With MVS, we obtain for a neutral Ta-site vacancy (next to 6 Co and 6 Ru) in Ta2NbRu4Co5 in Pm, monoclinic (calculated in a cell of 24 atoms) a density of states N(E) averaged over approximately EF ± 0.4 eV of 1.327 states/eV per atom.